{"formula": "Th2Al2C3(031) slab", "sg": "Pnnm", "xc": "DFT-r2SCAN", "ionization energy [eV]": 3.00}
{"formula": "calcium nitride bromide(10-14) slab", "sg": "R-3m", "xc": "DFT-r2SCAN", "ionization energy [eV]": 3.79}
{"formula": "lanthanum stannate(110) slab", "sg": "Fd-3m", "xc": "DFT-r2SCAN", "ionization energy [eV]": 4.78}
{"formula": "wurtzite-derived zinc silicon nitride(110) slab", "xc": "DFT-r2SCAN", "ionization energy [eV]": 5.04}
{"formula": "strontium hydroxide(100) slab", "sg": "Pnma", "xc": "r²SCAN+rVV10", "ionization energy [eV]": 5.23}
{"formula": "InGeTe3", "sg": "P-31m", "case": "(0001) surface", "xc": "DFT-r2SCAN", "ionization energy [eV]": 5.53}
{"formula": "KTlGeTe5(100) slab", "sg": "I4/mcm", "xc": "r²SCAN+rVV10", "ionization energy [eV]": 4.98}
{"formula": "yttrium sesquitelluride(100) slab", "sg": "Fddd", "xc": "r²SCAN+rVV10", "ionization energy [eV]": 5.24}
{"formula": "clinopyroxene magnesium metagermanate(110) slab", "xc": "r²SCAN+rVV10", "ionization energy [eV]": 7.26}
{"formula": "rhombohedral Bi2Se3", "sg": "R-3m", "case": "(0001) surface", "xc": "r²SCAN+D4", "ionization energy [eV]": 5.91}
{"formula": "BaGe(AsO4)2(11-2) slab", "sg": "C2/m", "xc": "DFT-r2SCAN", "ionization energy [eV]": 7.75}
{"formula": "Mg3SeS2", "sg": "Cc", "case": "(010) surface", "xc": "DFT-r2SCAN", "ionization energy [eV]": 6.56}